When CdV2O4 (I41/a) (temperature: 300, mass of: Cd, mass: 24.3) is calculated with Boltzmann equation in r2SCAN+U, with Cd's mass set to 24.3 (remark: without scattering by spins), the r2SCAN+U Boltzmann-transport lattice thermal conductivity κ_lat at 300 K, averaged over x, y and z, with the mass of one element artificially changed is 14.88 W/m-K, the phonon thermal conductivity κph in the best heat-conducting direction at 300 K with the mass of one atomic species altered (Boltzmann transport, r2SCAN with a Hubbard U correction) is 15.47 W/m-K, the smallest principal value of the lattice thermal conductivity tensor at 300 K from the Boltzmann transport equation with r²SCAN+U and a modified mass for one element is 13.69 W/m-K, the κL,max/κL,min at 300 K with the mass of one element modified (r²SCAN+U, BTE) is 1.13, the average isotopically pure lattice thermal conductivity at 300 K (BTE, r2SCAN+U, atomic mass of one element modified) is 14.91 W/m-K and the κL along a at 300 K (r2SCAN+U BTE, one element's mass changed) is 15.47 W/m-K.

When α-copper gallium oxide (temperature: 300, mass of: Cu, mass: 16.0) is calculated with Boltzmann equation in r2SCAN+U, with Cu's mass set to 16, the r2SCAN+U Boltzmann-transport lattice thermal conductivity κ_lat at 300 K, averaged over x, y and z, with the mass of one element artificially changed is 30.70 W/m-K, the phonon thermal conductivity κph in the best heat-conducting direction at 300 K with the mass of one atomic species altered (Boltzmann transport, r2SCAN with a Hubbard U correction) is 38.98 W/m-K, the smallest principal value of the lattice thermal conductivity tensor at 300 K from the Boltzmann transport equation with r²SCAN+U and a modified mass for one element is 26.56 W/m-K, the κL,max/κL,min at 300 K with the mass of one element modified (r²SCAN+U, BTE) is 1.47, the average isotopically pure lattice thermal conductivity at 300 K (BTE, r2SCAN+U, atomic mass of one element modified) is 31.31 W/m-K and the average frequency-normalised phonon broadening at 300 K from Boltzmann transport in r2SCAN+U with a modified mass for one element is 1.55 %.

When Cu6LuO22Ta7 (C2) (temperature: 300, mass of: Cu, mass: 4.0) is calculated with Boltzmann equation in r2SCAN+U, with Cu's mass set to 4, the r2SCAN+U Boltzmann-transport lattice thermal conductivity κ_lat at 300 K, averaged over x, y and z, with the mass of one element artificially changed is 2.61 W/m-K, the phonon thermal conductivity κph in the best heat-conducting direction at 300 K with the mass of one atomic species altered (Boltzmann transport, r2SCAN with a Hubbard U correction) is 2.84 W/m-K, the smallest principal value of the lattice thermal conductivity tensor at 300 K from the Boltzmann transport equation with r²SCAN+U and a modified mass for one element is 2.20 W/m-K, the κL,max/κL,min at 300 K with the mass of one element modified (r²SCAN+U, BTE) is 1.29, the average isotopically pure lattice thermal conductivity at 300 K (BTE, r2SCAN+U, atomic mass of one element modified) is 2.61 W/m-K and the average frequency-normalised phonon broadening at 300 K from Boltzmann transport in r2SCAN+U with a modified mass for one element is 3.44 %.

We ran Boltzmann equation in r2SCAN+U, with Mo's mass set to 24.3 on Cu4Mg3MoO8 (R-3m) (temperature: 300, grain: 50, mass of: Mo, mass: 24.3) and found that its r2SCAN+U Boltzmann-transport lattice thermal conductivity κ_lat at 300 K, averaged over x, y and z, with the mass of one element artificially changed is 4.74 W/m-K, its phonon thermal conductivity κph in the best heat-conducting direction at 300 K with the mass of one atomic species altered (Boltzmann transport, r2SCAN with a Hubbard U correction) is 6.32 W/m-K, its smallest principal value of the lattice thermal conductivity tensor at 300 K from the Boltzmann transport equation with r²SCAN+U and a modified mass for one element is 3.95 W/m-K, its κL,max/κL,min at 300 K with the mass of one element modified (r²SCAN+U, BTE) is 1.60, its average isotopically pure lattice thermal conductivity at 300 K (BTE, r2SCAN+U, atomic mass of one element modified) is 4.81 W/m-K and its average frequency-normalised phonon broadening at 300 K from Boltzmann transport in r2SCAN+U with a modified mass for one element is 5.98 %.

When MgNiO2 (R-3m) (temperature: 300, mass of: Mg, mass: 58.7) is calculated with Boltzmann equation in r2SCAN+U+rVV10, with Mg's mass set to 58.7 (remark: without scattering by spins), the r2SCAN+U Boltzmann-transport lattice thermal conductivity κ_lat at 300 K, averaged over x, y and z, with the mass of one element artificially changed is 26.78 W/m-K, the phonon thermal conductivity κph in the best heat-conducting direction at 300 K with the mass of one atomic species altered (Boltzmann transport, r2SCAN with a Hubbard U correction) is 28.73 W/m-K, the smallest principal value of the lattice thermal conductivity tensor at 300 K from the Boltzmann transport equation with r²SCAN+U and a modified mass for one element is 25.80 W/m-K, the κL,max/κL,min at 300 K with the mass of one element modified (r²SCAN+U, BTE) is 1.11, the average isotopically pure lattice thermal conductivity at 300 K (BTE, r2SCAN+U, atomic mass of one element modified) is 28.03 W/m-K and the κL along a at 300 K (r2SCAN+U BTE, one element's mass changed) is 25.80 W/m-K.

When Mo3O8Zn2 (P6_3mc) (temperature: 300, mass of: Zn, mass: 24.3) is calculated with Boltzmann equation in r2SCAN+U, with Zn's mass set to 24.3, the r2SCAN+U Boltzmann-transport lattice thermal conductivity κ_lat at 300 K, averaged over x, y and z, with the mass of one element artificially changed is 12.20 W/m-K, the phonon thermal conductivity κph in the best heat-conducting direction at 300 K with the mass of one atomic species altered (Boltzmann transport, r2SCAN with a Hubbard U correction) is 14.53 W/m-K, the smallest principal value of the lattice thermal conductivity tensor at 300 K from the Boltzmann transport equation with r²SCAN+U and a modified mass for one element is 7.54 W/m-K, the κL,max/κL,min at 300 K with the mass of one element modified (r²SCAN+U, BTE) is 1.93, the average isotopically pure lattice thermal conductivity at 300 K (BTE, r2SCAN+U, atomic mass of one element modified) is 12.64 W/m-K and the average frequency-normalised phonon broadening at 300 K from Boltzmann transport in r2SCAN+U with a modified mass for one element is 1.10 %.

We ran Boltzmann equation in r2SCAN+U+rVV10, with Cu's mass set to 6.9 on delafossite CoCuO2 (temperature: 300, mass of: Cu, mass: 6.9) and found that its r2SCAN+U Boltzmann-transport lattice thermal conductivity κ_lat at 300 K, averaged over x, y and z, with the mass of one element artificially changed is 127.81 W/m-K, its phonon thermal conductivity κph in the best heat-conducting direction at 300 K with the mass of one atomic species altered (Boltzmann transport, r2SCAN with a Hubbard U correction) is 137.39 W/m-K, its smallest principal value of the lattice thermal conductivity tensor at 300 K from the Boltzmann transport equation with r²SCAN+U and a modified mass for one element is 108.65 W/m-K, its κL,max/κL,min at 300 K with the mass of one element modified (r²SCAN+U, BTE) is 1.26, its average isotopically pure lattice thermal conductivity at 300 K (BTE, r2SCAN+U, atomic mass of one element modified) is 128.19 W/m-K and its average frequency-normalised phonon broadening at 300 K from Boltzmann transport in r2SCAN+U with a modified mass for one element is 0.70 %.

We ran Boltzmann equation in r2SCAN+U, with Na's mass set to 39.1 on sodium cuprate(III) (C2/m) (temperature: 300, mass of: Na, mass: 39.1) and found that its r2SCAN+U Boltzmann-transport lattice thermal conductivity κ_lat at 300 K, averaged over x, y and z, with the mass of one element artificially changed is 15.37 W/m-K, its phonon thermal conductivity κph in the best heat-conducting direction at 300 K with the mass of one atomic species altered (Boltzmann transport, r2SCAN with a Hubbard U correction) is 32.12 W/m-K, its smallest principal value of the lattice thermal conductivity tensor at 300 K from the Boltzmann transport equation with r²SCAN+U and a modified mass for one element is 4.70 W/m-K, its κL,max/κL,min at 300 K with the mass of one element modified (r²SCAN+U, BTE) is 6.84, its average isotopically pure lattice thermal conductivity at 300 K (BTE, r2SCAN+U, atomic mass of one element modified) is 15.49 W/m-K and its average frequency-normalised phonon broadening at 300 K from Boltzmann transport in r2SCAN+U with a modified mass for one element is 1.90 %.

We ran Boltzmann equation in r2SCAN+U, with Cd's mass set to 65.4 on CdFe4MnO8 (F-43m) (temperature: 300, grain: 50, mass of: Cd, mass: 65.4) (remark: without scattering by spins) and found that its r2SCAN+U Boltzmann-transport lattice thermal conductivity κ_lat at 300 K, averaged over x, y and z, with the mass of one element artificially changed is 11.81 W/m-K, its phonon thermal conductivity κph in the best heat-conducting direction at 300 K with the mass of one atomic species altered (Boltzmann transport, r2SCAN with a Hubbard U correction) is 11.81 W/m-K, its smallest principal value of the lattice thermal conductivity tensor at 300 K from the Boltzmann transport equation with r²SCAN+U and a modified mass for one element is 11.81 W/m-K, its κL,max/κL,min at 300 K with the mass of one element modified (r²SCAN+U, BTE) is 1.00, its average isotopically pure lattice thermal conductivity at 300 K (BTE, r2SCAN+U, atomic mass of one element modified) is 11.88 W/m-K and its κL along a at 300 K (r2SCAN+U BTE, one element's mass changed) is 11.81 W/m-K.

When HgNiO2 (R-3m) (temperature: 300, mass of: Hg, mass: 23.0) is calculated with Boltzmann equation in r2SCAN+U, with Hg's mass set to 23 (remark: without scattering by spins), the r2SCAN+U Boltzmann-transport lattice thermal conductivity κ_lat at 300 K, averaged over x, y and z, with the mass of one element artificially changed is 24.01 W/m-K, the phonon thermal conductivity κph in the best heat-conducting direction at 300 K with the mass of one atomic species altered (Boltzmann transport, r2SCAN with a Hubbard U correction) is 28.33 W/m-K, the smallest principal value of the lattice thermal conductivity tensor at 300 K from the Boltzmann transport equation with r²SCAN+U and a modified mass for one element is 21.86 W/m-K, the κL,max/κL,min at 300 K with the mass of one element modified (r²SCAN+U, BTE) is 1.30, the average isotopically pure lattice thermal conductivity at 300 K (BTE, r2SCAN+U, atomic mass of one element modified) is 24.45 W/m-K and the κL along a at 300 K (r2SCAN+U BTE, one element's mass changed) is 21.86 W/m-K.

When O6Pt2Ti (P4_2/mnm) (temperature: 300, mass of: Pt, mass: 47.9) is calculated with Boltzmann equation in r2SCAN+U, with Pt's mass set to 47.9, the r2SCAN+U Boltzmann-transport lattice thermal conductivity κ_lat at 300 K, averaged over x, y and z, with the mass of one element artificially changed is 31.89 W/m-K, the phonon thermal conductivity κph in the best heat-conducting direction at 300 K with the mass of one atomic species altered (Boltzmann transport, r2SCAN with a Hubbard U correction) is 37.30 W/m-K, the smallest principal value of the lattice thermal conductivity tensor at 300 K from the Boltzmann transport equation with r²SCAN+U and a modified mass for one element is 29.19 W/m-K, the κL,max/κL,min at 300 K with the mass of one element modified (r²SCAN+U, BTE) is 1.28, the average isotopically pure lattice thermal conductivity at 300 K (BTE, r2SCAN+U, atomic mass of one element modified) is 32.35 W/m-K and the average frequency-normalised phonon broadening at 300 K from Boltzmann transport in r2SCAN+U with a modified mass for one element is 0.74 %.

We ran Boltzmann equation in r2SCAN+U, with Sc's mass set to 88.9 on 2H-CuScO2 (P63/mmc) (temperature: 300, mass of: Sc, mass: 88.9) and found that its r2SCAN+U Boltzmann-transport lattice thermal conductivity κ_lat at 300 K, averaged over x, y and z, with the mass of one element artificially changed is 24.73 W/m-K, its phonon thermal conductivity κph in the best heat-conducting direction at 300 K with the mass of one atomic species altered (Boltzmann transport, r2SCAN with a Hubbard U correction) is 33.98 W/m-K, its smallest principal value of the lattice thermal conductivity tensor at 300 K from the Boltzmann transport equation with r²SCAN+U and a modified mass for one element is 20.10 W/m-K, its κL,max/κL,min at 300 K with the mass of one element modified (r²SCAN+U, BTE) is 1.69, its average isotopically pure lattice thermal conductivity at 300 K (BTE, r2SCAN+U, atomic mass of one element modified) is 25.22 W/m-K and its average frequency-normalised phonon broadening at 300 K from Boltzmann transport in r2SCAN+U with a modified mass for one element is 1.80 %.

When F6MgMnRb2 (Fm-3m) (temperature: 300, mass of: Rb, mass: 39.1) is calculated with Boltzmann equation in r2SCAN+U, with Rb's mass set to 39.1 (remark: without scattering by spins), the r2SCAN+U Boltzmann-transport lattice thermal conductivity κ_lat at 300 K, averaged over x, y and z, with the mass of one element artificially changed is 4.62 W/m-K, the phonon thermal conductivity κph in the best heat-conducting direction at 300 K with the mass of one atomic species altered (Boltzmann transport, r2SCAN with a Hubbard U correction) is 4.62 W/m-K, the smallest principal value of the lattice thermal conductivity tensor at 300 K from the Boltzmann transport equation with r²SCAN+U and a modified mass for one element is 4.62 W/m-K, the κL,max/κL,min at 300 K with the mass of one element modified (r²SCAN+U, BTE) is 1.00, the average isotopically pure lattice thermal conductivity at 300 K (BTE, r2SCAN+U, atomic mass of one element modified) is 4.64 W/m-K and the κL along a at 300 K (r2SCAN+U BTE, one element's mass changed) is 4.62 W/m-K.

We ran Boltzmann equation in r2SCAN+U, with Zn's mass set to 40 on Ni3O4Zn (Pm-3m) (temperature: 300, grain: 20, mass of: Zn, mass: 40.0) (remark: without scattering by spins) and found that its r2SCAN+U Boltzmann-transport lattice thermal conductivity κ_lat at 300 K, averaged over x, y and z, with the mass of one element artificially changed is 37.63 W/m-K, its phonon thermal conductivity κph in the best heat-conducting direction at 300 K with the mass of one atomic species altered (Boltzmann transport, r2SCAN with a Hubbard U correction) is 37.63 W/m-K, its smallest principal value of the lattice thermal conductivity tensor at 300 K from the Boltzmann transport equation with r²SCAN+U and a modified mass for one element is 37.63 W/m-K, its κL,max/κL,min at 300 K with the mass of one element modified (r²SCAN+U, BTE) is 1.00, its average isotopically pure lattice thermal conductivity at 300 K (BTE, r2SCAN+U, atomic mass of one element modified) is 38.50 W/m-K and its κL along a at 300 K (r2SCAN+U BTE, one element's mass changed) is 37.63 W/m-K.

When delafossite cuprous aluminate (R-3m) (temperature: 300, mass of: Al, mass: 175.0) is calculated with Boltzmann equation in r2SCAN+U, with Al's mass set to 175, the r2SCAN+U Boltzmann-transport lattice thermal conductivity κ_lat at 300 K, averaged over x, y and z, with the mass of one element artificially changed is 37.20 W/m-K, the phonon thermal conductivity κph in the best heat-conducting direction at 300 K with the mass of one atomic species altered (Boltzmann transport, r2SCAN with a Hubbard U correction) is 45.57 W/m-K, the smallest principal value of the lattice thermal conductivity tensor at 300 K from the Boltzmann transport equation with r²SCAN+U and a modified mass for one element is 33.01 W/m-K, the κL,max/κL,min at 300 K with the mass of one element modified (r²SCAN+U, BTE) is 1.38, the average isotopically pure lattice thermal conductivity at 300 K (BTE, r2SCAN+U, atomic mass of one element modified) is 37.45 W/m-K and the average frequency-normalised phonon broadening at 300 K from Boltzmann transport in r2SCAN+U with a modified mass for one element is 1.25 %.

When double perovskite barium manganese tungstate (temperature: 300, mass of: O, mass: 8.0) is calculated with Boltzmann equation in r2SCAN+U, with O's mass set to 8 (remark: without scattering by spins), the r2SCAN+U Boltzmann-transport lattice thermal conductivity κ_lat at 300 K, averaged over x, y and z, with the mass of one element artificially changed is 4.72 W/m-K, the phonon thermal conductivity κph in the best heat-conducting direction at 300 K with the mass of one atomic species altered (Boltzmann transport, r2SCAN with a Hubbard U correction) is 4.72 W/m-K, the smallest principal value of the lattice thermal conductivity tensor at 300 K from the Boltzmann transport equation with r²SCAN+U and a modified mass for one element is 4.72 W/m-K, the κL,max/κL,min at 300 K with the mass of one element modified (r²SCAN+U, BTE) is 1.00, the average isotopically pure lattice thermal conductivity at 300 K (BTE, r2SCAN+U, atomic mass of one element modified) is 4.74 W/m-K and the κL along a at 300 K (r2SCAN+U BTE, one element's mass changed) is 4.72 W/m-K.

When MgO2V (P4/mmm) (temperature: 300, mass of: Mg, mass: 50.9) is calculated with Boltzmann equation in r2SCAN+U, with Mg's mass set to 50.9 (remark: without scattering by spins), the r2SCAN+U Boltzmann-transport lattice thermal conductivity κ_lat at 300 K, averaged over x, y and z, with the mass of one element artificially changed is 27.40 W/m-K, the phonon thermal conductivity κph in the best heat-conducting direction at 300 K with the mass of one atomic species altered (Boltzmann transport, r2SCAN with a Hubbard U correction) is 28.03 W/m-K, the smallest principal value of the lattice thermal conductivity tensor at 300 K from the Boltzmann transport equation with r²SCAN+U and a modified mass for one element is 26.15 W/m-K, the κL,max/κL,min at 300 K with the mass of one element modified (r²SCAN+U, BTE) is 1.07, the average isotopically pure lattice thermal conductivity at 300 K (BTE, r2SCAN+U, atomic mass of one element modified) is 28.34 W/m-K and the κL along a at 300 K (r2SCAN+U BTE, one element's mass changed) is 28.03 W/m-K.

When 3R-CuO2Rh (temperature: 300, mass of: O, mass: 48.0) is calculated with Boltzmann equation in r2SCAN+U, with O's mass set to 48, the r2SCAN+U Boltzmann-transport lattice thermal conductivity κ_lat at 300 K, averaged over x, y and z, with the mass of one element artificially changed is 42.72 W/m-K, the phonon thermal conductivity κph in the best heat-conducting direction at 300 K with the mass of one atomic species altered (Boltzmann transport, r2SCAN with a Hubbard U correction) is 44.12 W/m-K, the smallest principal value of the lattice thermal conductivity tensor at 300 K from the Boltzmann transport equation with r²SCAN+U and a modified mass for one element is 39.91 W/m-K, the κL,max/κL,min at 300 K with the mass of one element modified (r²SCAN+U, BTE) is 1.11, the average isotopically pure lattice thermal conductivity at 300 K (BTE, r2SCAN+U, atomic mass of one element modified) is 43.28 W/m-K and the average frequency-normalised phonon broadening at 300 K from Boltzmann transport in r2SCAN+U with a modified mass for one element is 0.80 %.

We ran Boltzmann equation in r2SCAN+U, with Cs's mass set to 23 on CsNiO2 (C2/m) (temperature: 300, mass of: Cs, mass: 23.0) (remark: without scattering by spins) and found that its r2SCAN+U Boltzmann-transport lattice thermal conductivity κ_lat at 300 K, averaged over x, y and z, with the mass of one element artificially changed is 4.19 W/m-K, its phonon thermal conductivity κph in the best heat-conducting direction at 300 K with the mass of one atomic species altered (Boltzmann transport, r2SCAN with a Hubbard U correction) is 10.05 W/m-K, its smallest principal value of the lattice thermal conductivity tensor at 300 K from the Boltzmann transport equation with r²SCAN+U and a modified mass for one element is 1.11 W/m-K, its κL,max/κL,min at 300 K with the mass of one element modified (r²SCAN+U, BTE) is 9.06, its average isotopically pure lattice thermal conductivity at 300 K (BTE, r2SCAN+U, atomic mass of one element modified) is 4.30 W/m-K and its κL along a at 300 K (r2SCAN+U BTE, one element's mass changed) is 1.40 W/m-K.

We ran Boltzmann equation in r2SCAN+U, with In's mass set to 45 on MnInAsO6 (P312) (temperature: 300, mass of: In, mass: 45.0) (remark: without scattering by spins) and found that its r2SCAN+U Boltzmann-transport lattice thermal conductivity κ_lat at 300 K, averaged over x, y and z, with the mass of one element artificially changed is 22.51 W/m-K, its phonon thermal conductivity κph in the best heat-conducting direction at 300 K with the mass of one atomic species altered (Boltzmann transport, r2SCAN with a Hubbard U correction) is 25.81 W/m-K, its smallest principal value of the lattice thermal conductivity tensor at 300 K from the Boltzmann transport equation with r²SCAN+U and a modified mass for one element is 15.90 W/m-K, its κL,max/κL,min at 300 K with the mass of one element modified (r²SCAN+U, BTE) is 1.62, its average isotopically pure lattice thermal conductivity at 300 K (BTE, r2SCAN+U, atomic mass of one element modified) is 22.54 W/m-K and its κL along a at 300 K (r2SCAN+U BTE, one element's mass changed) is 25.81 W/m-K.

When Ca3WO6 (R-3) (temperature: 300, mass of: Ca, mass: 137.0) is calculated with Boltzmann equation in r2SCAN+U, with Ca's mass set to 137, the r2SCAN+U Boltzmann-transport lattice thermal conductivity κ_lat at 300 K, averaged over x, y and z, with the mass of one element artificially changed is 6.61 W/m-K, the phonon thermal conductivity κph in the best heat-conducting direction at 300 K with the mass of one atomic species altered (Boltzmann transport, r2SCAN with a Hubbard U correction) is 6.96 W/m-K, the smallest principal value of the lattice thermal conductivity tensor at 300 K from the Boltzmann transport equation with r²SCAN+U and a modified mass for one element is 5.89 W/m-K, the κL,max/κL,min at 300 K with the mass of one element modified (r²SCAN+U, BTE) is 1.18, the average isotopically pure lattice thermal conductivity at 300 K (BTE, r2SCAN+U, atomic mass of one element modified) is 6.66 W/m-K and the average frequency-normalised phonon broadening at 300 K from Boltzmann transport in r2SCAN+U with a modified mass for one element is 2.28 %.

When BeCuO2 (P4_2/mmc) (temperature: 300, mass of: Be, mass: 27.0) is calculated with Boltzmann equation in r2SCAN+U, with Be's mass set to 27 (remark: without scattering by spins), the r2SCAN+U Boltzmann-transport lattice thermal conductivity κ_lat at 300 K, averaged over x, y and z, with the mass of one element artificially changed is 59.11 W/m-K, the phonon thermal conductivity κph in the best heat-conducting direction at 300 K with the mass of one atomic species altered (Boltzmann transport, r2SCAN with a Hubbard U correction) is 69.01 W/m-K, the smallest principal value of the lattice thermal conductivity tensor at 300 K from the Boltzmann transport equation with r²SCAN+U and a modified mass for one element is 39.32 W/m-K, the κL,max/κL,min at 300 K with the mass of one element modified (r²SCAN+U, BTE) is 1.76, the average isotopically pure lattice thermal conductivity at 300 K (BTE, r2SCAN+U, atomic mass of one element modified) is 61.38 W/m-K and the κL along a at 300 K (r2SCAN+U BTE, one element's mass changed) is 69.01 W/m-K.

We ran Boltzmann equation in r2SCAN+U, with Ni's mass set to 42.8 on γ-nickel orthosilicate (temperature: 300, mass of: Ni, mass: 42.8) (remark: without scattering by spins) and found that its r2SCAN+U Boltzmann-transport lattice thermal conductivity κ_lat at 300 K, averaged over x, y and z, with the mass of one element artificially changed is 29.52 W/m-K, its phonon thermal conductivity κph in the best heat-conducting direction at 300 K with the mass of one atomic species altered (Boltzmann transport, r2SCAN with a Hubbard U correction) is 29.52 W/m-K, its smallest principal value of the lattice thermal conductivity tensor at 300 K from the Boltzmann transport equation with r²SCAN+U and a modified mass for one element is 29.52 W/m-K, its κL,max/κL,min at 300 K with the mass of one element modified (r²SCAN+U, BTE) is 1.00, its average isotopically pure lattice thermal conductivity at 300 K (BTE, r2SCAN+U, atomic mass of one element modified) is 30.37 W/m-K and its κL along a at 300 K (r2SCAN+U BTE, one element's mass changed) is 29.52 W/m-K.

When GeMgO6W (P4_2nm) (temperature: 300, mass of: W, mass: 48.0) is calculated with Boltzmann equation in r2SCAN+U, with W's mass set to 48, the r2SCAN+U Boltzmann-transport lattice thermal conductivity κ_lat at 300 K, averaged over x, y and z, with the mass of one element artificially changed is 11.87 W/m-K, the phonon thermal conductivity κph in the best heat-conducting direction at 300 K with the mass of one atomic species altered (Boltzmann transport, r2SCAN with a Hubbard U correction) is 12.52 W/m-K, the smallest principal value of the lattice thermal conductivity tensor at 300 K from the Boltzmann transport equation with r²SCAN+U and a modified mass for one element is 10.56 W/m-K, the κL,max/κL,min at 300 K with the mass of one element modified (r²SCAN+U, BTE) is 1.19, the average isotopically pure lattice thermal conductivity at 300 K (BTE, r2SCAN+U, atomic mass of one element modified) is 12.06 W/m-K and the average frequency-normalised phonon broadening at 300 K from Boltzmann transport in r2SCAN+U with a modified mass for one element is 1.60 %.